| formula | system | method | remark | thermodynamic energy threshold E_thr at 0 K [eV] |
|---|---|---|---|---|
| gas-phase dissociative ionization e⁻ + AlH2(tBu) → AlH2 + tBu⁺ + 2 e⁻ | - | CCSD(T)//ωB97X-D3(BJ) | not checked against measurements | 9.75 |
| electron-induced dipolar dissociation of gaseous Ru(O)H into H⁻ and RuO⁺ | - | B2GP-PLYP-D3(BJ)//ωB97X-D3(BJ) | not checked against measurements; a ground state's spin is unsure | 10.61 |
| EI fragmentation W(CO)(PH3) + e⁻ → [PH3]⁺ + W(CO) + 2e⁻ (gas phase) | - | r²SCAN-D4//ωB97X-D3(BJ) | not checked against measurements; a ground state's spin is unsure | 11.16 |
| the gas-phase dissociative electron attachment e⁻ + Si(iBu)Cl2 → SiCl2 + iBu⁻ | - | ωB97M-V//ωB97X-D3(BJ) | not checked against measurements | 1.75 |
| gas-phase dissociative electron attachment e⁻ + SiMe3(NEt2) → SiMe2(NEt2) + CH3⁻ | - | ωB97M-V//ωB97X-D3(BJ) | not checked against measurements | 3.90 |
| the gas-phase dissociative ionization e⁻ + MeOCH2CH2OMe → CH3OCH2CH2 + OCH3⁺ (rearranged) + 2 e⁻ | parent molecule: 1,2-dimethoxyethane | ωB97M-V//ωB97X-D3(BJ) | - | 10.70 |
| the gas-phase dissociative ionization e⁻ + Ge(OH)(hfac) → Ge(hfac) + OH⁺ + 2 e⁻ | hfac: hexafluoroacetylacetonato | PBE0-D3(BJ)//ωB97X-D3(BJ) | not checked against measurements | 16.60 |
| the gas-phase dissociative ionization e⁻ + Ru(CO)4(PMe3) → Ru(CO)3(PMe3) + CO⁺ + 2 e⁻ | - | B2GP-PLYP-D3(BJ)//ωB97X-D3(BJ) | not checked against measurements | 15.61 |
| electron-induced ionization and fragmentation of an isolated RuH2(CO)2 molecule into a rearranged RuH2(CO)⁺ ion and a neutral CO fragment (2 outgoing electrons) | - | B2GP-PLYP-D3(BJ)//ωB97X-D3(BJ) | not checked against measurements; a ground state's spin is unsure | 10.09 |
| the gas-phase dissociative electron attachment e⁻ + SOF4 → SF4⁻ + O | - | B2GP-PLYP-D3(BJ)//ωB97X-D3(BJ) | not checked against measurements | 1.90 |
| gas-phase dissociative electron attachment e⁻ + Ta(NEt)F3 → Ta(NEt)F2⁻ + F | - | PBE0-D3(BJ)//ωB97X-D3(BJ) | not checked against measurements | 5.10 |
| gas-phase W(CO)2⁺ production via e⁻ + W(CO)3 → W(CO)2⁺ + CO + 2e⁻ | - | ωB97M-V//ωB97X-D3(BJ) | not checked against measurements; unsure, as CCSD(T) disagrees; a ground state's spin is unsure | 9.69 |
| gas-phase dissociative ionization e⁻ + (CF3)2C=CH2 → CF3CCH2 + CF3⁺ + 2 e⁻ | parent molecule: hexafluoroisobutene | PBE0-D3(BJ)//ωB97X-D3(BJ) | - | 13.41 |
| electron-impact dissociative attachment of CoOF gas forming CoO and F⁻ | - | r²SCAN-D4//ωB97X-D3(BJ) | not checked against measurements | 1.92 |
| gas-phase electron-impact dissociative ionization e + ScCl3(OH2) → ScCl2(OH2)⁺ + Cl + 2e | - | r²SCAN-D4//ωB97X-D3(BJ) | not checked against measurements | 11.47 |
| the gas-phase ion-pair formation e⁻ + BCpCl2 → BCl2⁺ + Cp⁻ + e⁻ | - | ωB97M-V//ωB97X-D3(BJ) | not checked against measurements | 9.11 |